Computed values

According to DFT-r2SCAN, S at the Σ17 (410)[001] symmetric tilt grain boundary in fcc Cu (most stable site, one solute atom per 0.79 nm²) has a distance between the sulfur solute and its closest copper neighbor of 2.27 Å, a S solute charge from Bader analysis of -0.78 e and a S solute Voronoi volume of 12.4 Å3.